Calculated properties

According to PBEsol (partly with r²SCAN force constants) + T-matrix and Boltzmann transport, a phosphorus-on-oxygen substitution (P_O) in rhombohedral ZnInGaO4 (R3m, #160) (ordered structure, O site coordinated by 3 Ga and 1 Zn, +1 charge state, P relaxed off-center, electron-phonon scattering neglected, defect concentration 1×10²⁰ cm⁻³) (remark: the same calculation in r2SCAN missed its lab check on dopants that give free carriers; the defect's scattering is probably a little low; the real, disordered material conducts heat much less well) has an average phonon-defect scattering rate at 0.5 THz due to force-constant changes only of 0.050 ns⁻¹, an average phonon-defect scattering rate at 1 THz due to force-constant changes only of 0.97 ns⁻¹, an average phonon-defect scattering rate at 1.5 THz due to force-constant changes only of 7.3 ns⁻¹, an average phonon-defect scattering rate at 2 THz due to force-constant changes only of 57 ns⁻¹, an average phonon-defect scattering rate at 3 THz due to force-constant changes only of 64 ns⁻¹ and an average phonon-defect scattering rate at 4 THz due to force-constant changes only of 110 ns⁻¹.